Simulation summary

DFT (r2SCAN) gives Al2Ag3Sr3 in Pnma, #62 a nearest neighbours (Ag–Al) of 2.58 Å and a nearest neighbours (Sr–Ag) of 3.17 Å.